Q: What does r2SCAN meta-GGA give for the (10-2) facet of TiTaN [P2/m, No. 10]?
A: The vacuum work function is 4.2 eV.

Q: What does r2SCAN meta-GGA give for the (110) facet of Mo2NiP [C2/m, No. 12] (ISPIN = 1)?
A: The vacuum work function is 4.0 eV.

Q: What does r2SCAN meta-GGA give for the (100) facet of CrRh6Ga5 [Cmmm, No. 65]?
A: The vacuum work function is 4.8 eV.

Task: estimate the r2SCAN meta-GGA result for the (10-11) facet of C40 niobium disilicide [P6_422, No. 181].
Answer: vacuum work function 4.7 eV
When NbSi2 (P6222) is measured, the work function is 4.34 eV.

Q: What does r2SCAN meta-GGA give for the (001) facet of V2O(PO4) [I4_1/amd, No. 141]?
A: The vacuum work function is 3.7 eV.

Task: estimate the r2SCAN meta-GGA result for the (11-22) facet of V5Ge3B [P6_3/mcm, No. 193].
Answer: vacuum work function 4.4 eV

Task: estimate the DFT (PBEsol) result for the (11-1) facet of Ti5N2 [C2/c, No. 15].
Answer: vacuum work function 3.4 eV

Task: estimate the r2SCAN+rVV10 result for the (111) facet of Sc2RuAg [Fm-3m, No. 225].
Answer: vacuum work function 3.5 eV

Q: What does r2SCAN meta-GGA give for the (311) facet of Mg2AgAl [Cmcm, No. 63]?
A: The vacuum work function is 4.0 eV.

Task: estimate the r2SCAN meta-GGA result for the (001) facet of trititanium pentoxide (Ti3O5) [C2/m, No. 12].
Answer: vacuum work function 4.5 eV

Task: estimate the r2SCAN meta-GGA result for the (110) surface of V6CoSi [Pm-3] (no spin).
Answer: vacuum work function 4.2 eV

Q: What does r2SCAN meta-GGA give for the (116) facet of ZrPt2In7 [I4/mmm, No. 139]?
A: The vacuum work function is 4.3 eV.